tetragonal (P42/nmc) phase of HfO$_{2}$ doped with Bi on 12.5% of cation sites, with 3.12% of the O sites vacant for charge compensation, stress-free, one quasi-random Hf28Bi4O62 cell by HSE06 on r2SCAN+rVV10 geometries (remark: not checked against measurements; the tetragonal cell is distorted, and is tetragonal only on average) -> computed band gap (counting any defect levels) 4.50 eV
magnesium-doped wurtzite ZnO (50% of cation sites), (0001) film at -1% biaxial strain, one quasi-random Zn24Mg24O48 cell by HSE06 on r2SCAN+rVV10 geometries (remark: this method missed its lab check) -> computed band gap (counting any defect levels) 3.72 eV
(110)-oriented rock-salt SrO/BaO superlattice, 3 and 1 cation planes in turn, stress-free, space group Pmmm by HSE06 on r2SCAN+rVV10 geometries (remark: not checked against measurements) -> computed band gap 4.01 eV
cation-codoped polar orthorhombic HfO$_{2}$ containing Gd (3.12% of cation sites) and Ta (3.12% of cation sites), stress-free, one quasi-random Hf30GdTaO64 cell, uniform polarization reversal through the tetragonal structure by HSE06 on r2SCAN+rVV10 geometries (remark: 4f levels left out) -> computed band gap (at the transition state) 5.68 eV
Dy-doped polar orthorhombic ZrO$_{2}$ (Pca2₁) with Dy on 6.25% of cation sites and charge-compensating vacancies on 1.56% of O sites, stress-free, one quasi-random Zr30Dy2O63 cell, uniform polarization reversal through the tetragonal structure by HSE06 on r2SCAN+rVV10 geometries (remark: 4f levels left out) -> computed band gap (at the transition state) 5.13 eV
HfO$_{2}$ (Pca2₁) doped with Zr at 25% of the cation sublattice, stress-free, one quasi-random Hf24Zr8O64 cell, uniform polarization reversal with oxygen crossing the cation planes, through Pbcm by HSE06 on r2SCAN+rVV10 geometries -> computed band gap (at the transition state) 5.78 eV
polar orthorhombic (Pca21) HfO2 with Y on 6.25% of the cation sites, compensating vacancies on 1.56% of the O sites and uncompensated vacancies on 1.56% of the O sites, stress-free, one quasi-random Hf30Y2O62 cell by r2SCAN+rVV10 (remark: not checked against measurements) -> computed band gap (counting any defect levels) 1.63 eV
zb-GaN:Zr with Zr on 12.5% of cation sites and compensating cation vacancies on 4.17%, stress-free, one quasi-random Ga40Zr6N48 cell by HSE06 on r2SCAN+rVV10 geometries (remark: this method missed its lab check) -> computed band gap (counting any defect levels) 2.58 eV
CuInP$_{2}$S$_{6}$ single layer adopting the CuInP$_{2}$S$_{6}$-type lattice, at +2% biaxial strain, relaxed from a polar start, dipole pointing up by PBEsol with spin-orbit coupling (remark: not checked against measurements) -> computed band gap 1.53 eV
wurtzite GaN with Sr on 12.5% of the cation sites and Ti on 12.5% of the cation sites, stress-free, one quasi-random Ga36Sr6Ti6N48 cell by HSE06 hybrid DFT (remark: this method missed its lab check) -> computed band gap (counting any defect levels) 2.31 eV
B-doped layered hexagonal Al$_{0.75}$Sc$_{0.25}$N (8.33% of cation sites, layers held flat), clamped to the wurtzite phase's (0001) plane at +3% biaxial strain, one quasi-random Al32Sc12B4N48 cell by HSE06 on r2SCAN+rVV10 geometries (remark: this method missed its lab check) -> computed band gap (counting any defect levels) 2.78 eV
TiO$_{2}$:Ge (rutile, 7 Ge_Ti in 8 f.u.), one quasi-random cell, stress-free, space group Immm by HSE06 on r2SCAN+rVV10 geometries (remark: not checked against measurements) -> computed band gap 3.86 eV
antiparallel-stacked HfSe$_{2}$ bilayer in the AbC AcB configuration, at +4% biaxial strain, sites lettered from the bottom, anions in capitals by DFT-LDA (remark: not checked against measurements) -> computed band gap 0.69 eV
ML MoSe$_{2}$/ML Ga$_{2}$Se$_{3}$ vdW heterostructure (Ga$_{2}$Se$_{3}$ in the polar α-In$_{2}$Se$_{3}$ phase), 2×2 on √3×√3 cells, rotated by 30°, the polar layer strained to fit, the polar layer's dipole away from MoSe2, which lies on its sixfold side by optB86b-vdW (remark: not checked against measurements) -> computed band gap 0.47 eV
wurtzite Al0.75Sc0.25N with La on 16.7% of the cation sites, (0001) film at -2% biaxial strain, one quasi-random Al28Sc12La8N48 cell, lowest unconstrained path found for polarization reversal in 48 formula units by HSE06 on r2SCAN+rVV10 geometries -> computed band gap (at the transition state) 3.35 eV
the 180° domain wall on (11-20) in wurtzite ZnS, the armchair inversion boundary, at -2% biaxial strain across the polar axis by r2SCAN+rVV10 (remark: not checked against measurements; small changes of the gap are unreliable) -> computed band gap (of a single domain, on the supercell's k-mesh) 2.77 eV, computed band gap (with the walls, on the supercell's k-mesh) 2.83 eV, valence band edge relative to a single domain's 0.01 eV, conduction band edge relative to a single domain's 0.06 eV
tetragonal (P42/nmc) phase of ZrO$_{2}$ doped with Sc on 12.5% of cation sites, with 3.12% of the O sites vacant for charge compensation, stress-free, one quasi-random Zr28Sc4O62 cell by HSE06 on r2SCAN+rVV10 geometries (remark: not checked against measurements) -> computed band gap (counting any defect levels) 5.59 eV
Ca:Hf$_{0.5}$Zr$_{0.5}$O$_{2}$ in the antipolar Pbca phase, 3.12 cation% Ca, with compensating V_O on 1.56% of O sites, clamped to the polar phase's (001) plane at +1% biaxial strain, in its own lowest orientation, one quasi-random Zr16Hf15CaO63 cell by r2SCAN meta-GGA (remark: not checked against measurements) -> computed band gap (counting any defect levels) 4.42 eV
180° DW on (100) in o-HfO$_{2}$ (Pca21), with the tetragonal pattern reversed and the polar layers in register, strained across the polar axis by +1.5% along a and 0% along b by r2SCAN+rVV10 (remark: not checked against measurements) -> computed band gap (of a single domain, on the supercell's k-mesh) 4.98 eV, computed band gap (with the walls, on the supercell's k-mesh) 4.67 eV, valence band edge relative to a single domain's 0.23 eV, conduction band edge relative to a single domain's -0.08 eV
rutile TiO$_{2}$ with 1 Zn_Ti and 1 V_O per 16-f.u. cell, lowest arrangement found, stress-free, space group Cm by DD-PBE0 on r2SCAN+rVV10 geometries (remark: not checked against measurements) -> computed band gap 3.26 eV
rock-salt phase of Al$_{0.75}$Sc$_{0.25}$N containing 18.8 at.% Be (cation basis) with a compensating N-site vacancy fraction of 6.25%, stress-free, one quasi-random Al27Sc12Be9N45 cell by DFT-LDA (remark: the same calculation in HSE06 missed its lab check) -> computed band gap (counting any defect levels) 1.51 eV
antipolar Pbca-Hf$_{0.5}$Zr$_{0.5}$O$_{2}$ with 3.12% of the host cations replaced by tellurium, stress-free, one quasi-random Zr16Hf15TeO64 cell by r2SCAN+rVV10 (remark: not checked against measurements) -> computed band gap (counting any defect levels) 3.45 eV
SrTiO$_{3}$ crystallized in a perovskite lattice, (111) film at 0% biaxial strain, space group R3c by DD-PBE0 on r2SCAN+rVV10 geometries (remark: not checked against measurements; its symmetry isn't settled) -> computed band gap 3.43 eV
calcium- and zirconium-codoped wurtzite Al$_{0.75}$Sc$_{0.25}$N, with 2.08% and 2.08% of cation sites occupied, respectively, stress-free, one quasi-random Al34Sc12ZrCaN48 cell by DFT (PBEsol) (remark: the same calculation in HSE06 missed its lab check) -> computed band gap (counting any defect levels) 3.30 eV